ScPdIn2 (Cmcm), (001) surface, 7.3 Å film; HSE06 hybrid DFT (remark: doubtful: it includes the strain energy of another functional's geometry); surface energy: 1.3 J m⁻²
Ag2PtMg6 (10-10) surface (P-3m1), slab thickness = 4.1 Å; PET-OMat-S (machine-learned potential); surface energy: 0.9 J m⁻²
KYTe2 (R-3m), (10-10) surface, 7.7 Å film; MACE-MPA-0 (machine-learned potential); surface energy: 0.6 J m⁻²
SnMgF6 (11-20) surface (R-3), slab thickness = 8.0 Å; r2SCAN meta-GGA; surface energy: 0.8 J m⁻²